First-principles data

Hf2N2Po (P4_2/nmc) by r2SCAN -> magnetization M 0.00 μB per atom
Na5SiO3N (P2_1/m) by G0W0@r²SCAN -> calculated G0W0+SOC direct band gap 4.16 eV, calculated difference between the direct and fundamental band gaps (G0W0+SOC) 0.18 eV
Sc2La2O5 (Imma) by r2SCAN -> surface energy weighted by Wulff facet area fractions 1.08 J m-2, formation energy at a particle size of 5 nm -3.340 eV atom⁻¹, sphericity of the Wulff shape 0.94
CaBa2O2I2 (I4/mmm) by HSE06 -> calculated E_gap 4.53 eV